r2SCAN predicts that tantalum(V) nitride [Cmcm] has a magnetization M of 0.00 μ_B/atom.
derived from perturbation theory for the dielectric response (r²SCAN) gives In2TeSeCl2 [Cm] a Δn (in-plane) of 0.230.
r²SCAN with independent particles and HSE06's gap, at 589 nm gives Hg2Sb4O5Br4 [P21/c] an optical birefringence at λ = 589 nm (provided ħω is below the direct bandgap) of 0.270 and a refractive index at 589 nm (for photon energies below the direct gap) of 2.25.
r2SCAN gives ε-vanadyl phosphate [Cc] a max. k_t² of 19.2 %, a maximum longitudinal piezoelectric strain coefficient of 20.3 pC/N, a piezoelectric coefficient e_33 along the direction of its maximum of 1.10 C/m², a max. clamped-film piezoelectric constant e31,f of 0.82 C/m², a maximum longitudinal piezoelectric voltage coefficient of 194.4 mV m/N and a largest ratio of the squared effective piezoelectric coefficient e31,f to the absolute permittivity of 6.7 GPa.
anisotropic Eliashberg theory in PBEsol gives the Li-Zn-Al compound LiZn6Al [Fm-3m] a T_c (aniso. Eliashberg) of 0.9 K.
PET-MAD, harmonic (on a structure that the potential relaxed and DFT didn't) predicts that Rb4LiBiSe (rubidium lithium bismuth selenide) [R3m] has a lowest Γ-point optical phonon frequency from a machine-learned potential (negative if imaginary) of 26 1/cm, an ω_max(Γ) (MLIP, no LO-TO splitting) of 513 1/cm, a phonon ω_min over cell-doubling q (ML potential, < 0 if imaginary) of 11 1/cm, a most negative phonon frequency (MLIP, 0 if no imaginary modes) of 0 1/cm, a maximum phonon frequency (machine-learning potential) of 516 1/cm and a ⟨ω_ph⟩ (ML potential) of 97 1/cm.
r2SCAN predicts that Na3Li5Si2O8 [C2/c] has a heat of formation of -2.46 eV/atom.
r²SCAN+rVV10 predicts that Pb2CdO2I2 [C2/m] has a static dielectric constant of 16.5.
r2SCAN predicts that HgSeO2F [P-1] has a magnetization M of 0.00 μ_B/atom.
PBEsol gives LaB2C4 [Cmmm] a constant-volume pressure rise per kelvin at room temperature from DFT-PBEsol of 1.52 MPa/K.
r2SCAN predicts that Pd3As (palladium arsenide) [I-4] has a magnetization M of 0.00 μ_B/atom.
r²SCAN+rVV10 predicts that Tl4ZnCl6 [Pmn21] has a heat of formation of -1.28 eV/atom.
r2SCAN gives CaAl2ThO6 (calcium aluminum thorium oxide) [Pmn21] a volume of 10.5 Å3/atom.
r²SCAN+rVV10 gives RbSnIBr2 [P4/mbm] an electron effective mass m* of 0.13 m0.
r2SCAN gives the Ni-Ru-Ir compound NiRuIr2 [I4/mmm] (element: Ni) a mean screening shift of the Ni 2p3/2 core level of -0.53 eV.
PBEsol gives La3MgTa5O18 [P321] a heat of formation of -3.14 eV/atom.